First-principles data

According to r2SCAN, an orthorhombic Sr2ZnO3(101) slab (space group Pnma, orthorhombic) (top layer Zn, then O) has an out-of-plane displacement of outer zinc atoms (positive away from the slab centre) of -0.19 Å.
According to r2SCAN, an orthorhombic NiSbF(010) slab (space group Pmmn, orthorhombic) (top layer half a plane of NiSbF, then NiSbF) has an out-of-plane displacement of outer nickel atoms (positive away from the slab centre) of -1.11 Å, an out-of-plane displacement of outer antimony atoms (positive away from the slab centre) of -0.07 Å and an out-of-plane displacement of outer fluorine atoms (positive away from the slab centre) of 0.41 Å.
According to r2SCAN+rVV10, the (0001) surface of As2Te2S (space group R-3m) (ending in Te over As) has an out-of-plane displacement of outer tellurium atoms (positive away from the slab centre) of 0.01 Å.
According to r2SCAN+rVV10, the (001) surface of LaScSb (space group I4/mmm) (ending in La over Sb) has an out-of-plane displacement of outer lanthanum atoms (positive away from the slab centre) of -0.20 Å.
According to r2SCAN, an alpha-Sr2P2O7(100) slab (top layer O (out of SrO), then P, 2 O, O, Sr (out of SrO), 2 O, Sr, PO, PO, Sr, 2 O and SrO) has an out-of-plane displacement of outer oxygen atoms (positive away from the slab centre) of 0.04 Å.
At the r2SCAN+rVV10 level, a monoclinic BiSb7Te12(001) slab (space group C2/m, monoclinic) (top layer 8 Te, then BiSb7) shows an out-of-plane displacement of outer tellurium atoms (positive away from the slab centre) of -0.01 Å.
According to r2SCAN, a trigonal BaSr2MgSi2O8(0001) slab (space group P-3m1, trigonal) (top layer half a plane of BaO2, then Si) has an out-of-plane displacement of outer oxygen atoms (positive away from the slab centre) of -0.08 Å and an out-of-plane displacement of outer barium atoms (positive away from the slab centre) of -0.10 Å.
At the r2SCAN level, an orthorhombic SrPdGa3(110) slab (space group Cmcm, orthorhombic) (top layer Ga, then 2 Ga) shows an out-of-plane displacement of outer gallium atoms (positive away from the slab centre) of -0.10 Å.
According to r2SCAN, a barite-type BaSeO4(100) slab (top layer O, then Ba) has an out-of-plane displacement of outer oxygen atoms (positive away from the slab centre) of -0.46 Å.
According to r2SCAN+U, a (001) slab of orthorhombic NiFeO(PO4) (space group Pnma, orthorhombic) (top layer 2 O, then Fe) has an out-of-plane displacement of outer oxygen atoms (positive away from the slab centre) of 0.05 Å.
According to r2SCAN, an orthorhombic Y2SiO4S(010) slab (space group Pbcm, orthorhombic) (top layer Y, then 2 O) has an out-of-plane displacement of outer yttrium atoms (positive away from the slab centre) of -0.54 Å.
At the r2SCAN level, a monoclinic Ca2Fe2Si2C(20-1) slab (space group C2/m, monoclinic) (top layer Si, then Fe) shows an out-of-plane displacement of outer silicon atoms (positive away from the slab centre) of 0.05 Å.
At the r2SCAN level, a hexagonal CaAuAs(0001) slab (space group P63/mmc, hexagonal) (top layer half a plane of Ca, then AuAs) shows an out-of-plane displacement of outer calcium atoms (positive away from the slab centre) of -0.49 Å.
According to r2SCAN, the (100) surface of ErTiSi (space group P4/nmm) (ending in ErTiSi over ErTiSi) has an out-of-plane displacement of outer erbium atoms (positive away from the slab centre) of -0.04 Å, an out-of-plane displacement of outer titanium atoms (positive away from the slab centre) of -0.08 Å and an out-of-plane displacement of outer silicon atoms (positive away from the slab centre) of -0.16 Å.
At the r2SCAN level, the (100) surface of GdSi (space group Pnma) (ending in Gd over Si) shows an out-of-plane displacement of outer gadolinium atoms (positive away from the slab centre) of -0.16 Å.
According to r2SCAN, a monoclinic Pt2GaSn(100) slab (space group P21/m, monoclinic) (top layer Ga, then Sn) has an out-of-plane displacement of outer gallium atoms (positive away from the slab centre) of -0.40 Å.
At the r2SCAN+U level, a monoclinic MnF3(10-1) slab (space group C2/c, monoclinic) (top layer F, then MnF) shows an out-of-plane displacement of outer fluorine atoms (positive away from the slab centre) of 0.07 Å.
According to r2SCAN, the (10-1) surface of SrLa2RhO6 (space group P21/c) (ending in O over O, O and La) has an out-of-plane displacement of outer oxygen atoms (positive away from the slab centre) of -0.32 Å.
At the r2SCAN level, a rhombohedral Mg4Pd3Au(01-18) slab (space group R-3m, rhombohedral) (top layer Mg4Pd3Au, then Mg4Pd3Au) shows an out-of-plane displacement of outer magnesium atoms (positive away from the slab centre) of 0.07 Å, an out-of-plane displacement of outer palladium atoms (positive away from the slab centre) of -0.18 Å and an out-of-plane displacement of outer gold atoms (positive away from the slab centre) of -0.10 Å.
At the r2SCAN+rVV10 level, a monoclinic Er(OH)2Cl(10-1) slab (space group P21/m, monoclinic) (top layer O, then H) shows an out-of-plane displacement of outer oxygen atoms (positive away from the slab centre) of 0.00 Å.
At the r2SCAN level, a monoclinic Ca5Zn4(100) slab (space group C2/m, monoclinic) (top layer Ca, then Ca and Zn) shows an out-of-plane displacement of outer calcium atoms (positive away from the slab centre) of -0.12 Å.
According to r2SCAN+U+rVV10, the (10-10) surface of K3Mo2Br9 (space group P63/m) (ending in half a plane of KBr over Br) has an out-of-plane displacement of outer bromine atoms (positive away from the slab centre) of -0.02 Å and an out-of-plane displacement of outer potassium atoms (positive away from the slab centre) of -0.48 Å.
According to r2SCAN, the (101) surface of ThGeO4 (space group I41/a) (ending in O over Ge) has an out-of-plane displacement of outer oxygen atoms (positive away from the slab centre) of 0.04 Å.
According to r2SCAN, the (013) surface of BaSr2FeO5 (space group Immm) (ending in half a plane of FeO over O) has an out-of-plane displacement of outer oxygen atoms (positive away from the slab centre) of -0.06 Å and an out-of-plane displacement of outer iron atoms (positive away from the slab centre) of -0.33 Å.
At the r2SCAN level, a cubic Mn3ZnC(111) slab (space group Pm-3m, cubic) (top layer half a plane of C, then Mn3Zn) shows an out-of-plane displacement of outer carbon atoms (positive away from the slab centre) of -0.16 Å.
According to r2SCAN+rVV10, the (100) surface of Cu(SCN)2 (space group P-1) (ending in S over C) has an out-of-plane displacement of outer sulfur atoms (positive away from the slab centre) of 0.03 Å.
According to r2SCAN, a hexagonal Bi2Si3O9(0001) slab (space group P63/m, hexagonal) (top layer Bi, then 3 O) has an out-of-plane displacement of outer bismuth atoms (positive away from the slab centre) of -0.23 Å.
According to r2SCAN, the (100) surface of YAg2In (space group Fm-3m) (ending in half a plane of Ag over YIn) has an out-of-plane displacement of outer silver atoms (positive away from the slab centre) of -0.20 Å.
At the r2SCAN level, a hexagonal SmAgSi(10-10) slab (space group P-62m, hexagonal) (top layer half a plane of SmAgSi, then Ag) shows an out-of-plane displacement of outer silver atoms (positive away from the slab centre) of -0.34 Å, an out-of-plane displacement of outer silicon atoms (positive away from the slab centre) of -0.05 Å and an out-of-plane displacement of outer samarium atoms (positive away from the slab centre) of -0.10 Å.
At the r2SCAN level, an orthorhombic CdZn4Se4S(100) slab (space group Imm2, orthorhombic) (top layer CdZn4Se4S, then CdZn4Se4S) shows an out-of-plane displacement of outer cadmium atoms (positive away from the slab centre) of -0.42 Å, an out-of-plane displacement of outer zinc atoms (positive away from the slab centre) of -0.49 Å, an out-of-plane displacement of outer selenium atoms (positive away from the slab centre) of 0.15 Å and an out-of-plane displacement of outer sulfur atoms (positive away from the slab centre) of 0.19 Å.
At the r2SCAN level, a bcc Cs(211) slab (top layer Cs, then Cs) shows an out-of-plane displacement of outer cesium atoms (positive away from the slab centre) of -0.18 Å.
According to r2SCAN, an orthorhombic MgNiGe(100) slab (space group Pnma, orthorhombic) (top layer half a plane of Mg, then Ni, Ge, Ge, Ni, 2 Mg and Ni) has an out-of-plane displacement of outer magnesium atoms (positive away from the slab centre) of -0.25 Å.